Q: What does HSE06 hybrid DFT give for the Ga3Fe2(0001) surface in P-3m1 (4.9 Å slab)?
A: The density of states N(E) averaged over approximately EF ± 0.2 eV is 0.352 states/eV per atom, the spin polarisation of the electronic states near the Fermi level is -18.75 % and the maximum site-projected spin moment is 2.678 μB.

Task: estimate the HSE06 hybrid DFT result for Ba2CoB2O6 in C2/m (remark: not the ground state).
Answer: mean atomic volume 13 Å^3/atom

Q: What does rev-vdW-DF2 give for a Zr dopant on a Hf site (4-fold site) in PdHf6As2 in P31m (1 out of 18)?
A: The density of states N(E) averaged over approximately EF ± 0.4 eV is 0.630 states/eV per atom.

Task: estimate the DFT-LDA result for Al3CuNiPdZr3 in P-6.
Answer: density of states N(E) averaged over approximately EF ± 0.4 eV 0.660 states/eV per atom

Q: What does HSE06 hybrid DFT give for the (010) surface of Mg3S2Se in Immm (7.9 Å film)?
A: The calculated electronic band gap is 2.9 eV.

Task: estimate the HSE06 hybrid DFT result for GaIn2Ag9 in P4/mmm.
Answer: density of states N(E) averaged over approximately EF ± 0.4 eV 0.282 states/eV per atom

Q: What does HSE06 hybrid DFT give for the Pt6Rh2Ru(010) surface in C2/m (5.8 Å slab)?
A: The calculated electronic band gap is 0.0 eV.

Task: estimate the SOGGA result for the Mo2V3Nb2(0001) surface in R-3m (6.2 Å slab).
Answer: density of states N(E) averaged over approximately EF ± 0.2 eV 1.094 states/eV per atom, spin polarisation of the electronic states near the Fermi level -10.01 % and maximum site-projected spin moment 1.920 μB